- clean Cu(111), one impact of a neutral 25 eV Ne atom, 0° off normal, aimed 0.1 Å from the uppermost Cu, initial line of flight 0.10 Å from top Cu and 1.36 Å from Cu at depth 2.1 Å, T_sub = 0 K, depth w.r.t. the uppermost host atom (+ below, − above): r²SCAN molecular dynamics (remark: the pseudopotentials make the closest collision's repulsion too low; one trajectory, not a mean) projectile kinetic energy E_k at time 0.8 fs 25.02 eV, projectile kinetic energy E_k at time 5 fs 24.94 eV, projectile kinetic energy E_k at time 9.3 fs 24.57 eV, projectile kinetic energy E_k at time 13.6 fs 20.83 eV, projectile kinetic energy E_k at time 18.5 fs 0.70 eV, projectile kinetic energy E_k at time 23 fs 5.59 eV
- clean Mo(110), C atom (bonded to 2 O, and to 2 Mo of the surface) of intact adsorbed CO2, surface concentration Γ = 0.89 nm⁻²: RPBE ΔSCF on r²SCAN+rVV10 geometries (remark: at best metastable, as a reacted form is lower) C 1s binding energy (referenced to the Fermi level, calibrated to one measured line) 285.55 eV
- GaS monolayer, free-standing, with one top-side S point vacancy and one Cr atom, initial adsorption site, atom arriving from below: r²SCAN+rVV10 (remark: this method missed its lab check) z − z_mid, with z_mid the mid-plane of the sheet -3.74 Å
- Ruddlesden-Popper Sr3Zr2O7, stress-free, space group Cmc21: r²SCAN+rVV10 (remark: not checked against measurements) Zr effective coordination number 6, greatest distance of any Zr atom from its ideal site 0.07 Å, greatest distance of any O atom from its ideal site 0.46 Å
- amorphous Si4O5N2, one Ar atom, at one cell's bottleneck, in a ring of 7 Si, 3 N and 4 O atoms, centred 2.15 Å from the nearest atom of the undisturbed glass, closest contact Ar to O 2.57 Å: PBE0-D3(BJ) on r²SCAN+rVV10 geometries (remark: not checked against measurements; a learned potential made the glass) percolation barrier for permeation through the glass, measured from the free gas 1.36 eV, bottleneck energy of the easiest diffusion path through the glass, relative to the most stable site 1.40 eV
- a shorted capacitor of polar (Pca21) Hf0.5Zr0.5O2 (111) between Ru(0001) electrodes, 6 cation planes thick, ordered alloy, hcp Ru strained to fit the film, abrupt single-domain model, polarization counted from cubic fluorite, with 1/2 O removed for each outermost cation at its top interface, polarized toward the top interface: LDA on r²SCAN+rVV10 geometries (remark: not checked against measurements) Δ(E_CBM − E_F) at the top interface relative to the stoichiometric termination -0.40 eV
- zinc-blende CdTe (F-43m, #216), substitutional Pt impurity at the Cd site: DD-RSH-CAM (remark: a charge may not be stable) lowest thermodynamically stable charge state -2 e
- amorphous mixed oxide of indium, gallium and zinc in the atomic proportions 5:1:3, O atom (neighbours Ga at 1.79 Å (which has 3 O), Zn at 2.01 Å (4 O), In at 2.16 Å (6 O); 3.21 Å from the defect) at an O vacancy (charge +1; the missing O was bonded to 2 In, 1 Ga and 1 Zn; nearest metals Ga at 2.1 Å, In at 2.2 Å, In at 2.5 Å, Zn at 2.5 Å and In at 3.5 Å): DFT-r2SCAN (remark: not checked against measurements; a learned potential made the glass; the structure isn't a minimum in HSE06; it may ionize in a larger cell; this form is never the stable one in HSE06) one-third of the trace of the ¹⁷O hyperfine tensor -30.0 MHz, ¹⁷O hyperfine coupling A_xx (smallest-magnitude principal value) -22.5 MHz, principal ¹⁷O HFCC (middle in magnitude) -22.7 MHz, largest-magnitude principal value of the ¹⁷O hyperfine tensor -44.9 MHz
- O at an interstitial site in amorphous In-Ga-Zn oxide (In:Ga:Zn = 4:2:3 at. ratio), site-averaged: DFT-r2SCAN (remark: a learned potential made the glass; not checked against measurements, and a related check on crystals missed; the RPA puts such levels lower in energy) (0/2-) defect level below the bottom of the conduction band 0.63 eV
- SiH4 adsorbed on Si(111), with one H on each top Si atom, coverage 0.87 per nm², intact: r²SCAN+rVV10 total Bader charge summed over the adsorbate atoms, net of nuclear charge 0.00 e, shift in the local vacuum level above the surface upon adsorption 0.00 eV
- anatase TiO2 with 2 Ta for Ti and 2 N for O in 8 formula units, lowest arrangement found, stress-free, space group P2221, the ideal anatase cell's axes a ≤ b: DFT-PBEsol (remark: the same calculation in r2SCAN+rVV10 missed its lab check) soft-mode frequency along the a axis 221 cm-1, soft-mode frequency along the b axis 221 cm-1, c-axis soft-mode frequency 328 cm-1, fraction of the a-axis ionic permittivity due to the soft mode 0.33, relative weight of the soft mode in the phonon part of the permittivity (E ∥ b) 0.33, Δε_soft/ε_ion along c 0.67
- YPtSn (Pnma), r2SCAN structure, axes b < a < c: DFT-HSE06 ρ₀λ product along a (constant mean free path approximation) 24.6 ×10⁻¹⁶ Ω m², product of bulk resistivity and electron mean free path for current along b, with constant mean free path 12.7 ×10⁻¹⁶ Ω m², ρ₀λ product along c (constant mean free path approximation) 25.5 ×10⁻¹⁶ Ω m², resistivity scaling figure of merit ρλ (constant-λ approximation, from orientation-averaged σ) 18.9 ×10⁻¹⁶ Ω m²